Simulation summary

[DFT (PBEsol)] (100)-oriented AuGaMg₂Sr surface (space group I4mm), 8.9 Å film: vacuum work function = 3.45 eV
[DFT (r2SCAN)] (110)-oriented InIr₂Mg surface (space group Fm-3m), 6.7 Å film: vacuum work function = 4.64 eV